Simulation summary

## bcc Mo Σ9 (114)[1-10] symmetrical tilt grain boundary containing Cl, segregant areal density 1.19 nm^-2
RPBE results
remark: the same calculation in r2SCAN missed its lab check
E<sub>seg</sub> at the most stable site (reference: most stable site in bulk Mo, negative = bound): -2.23 eV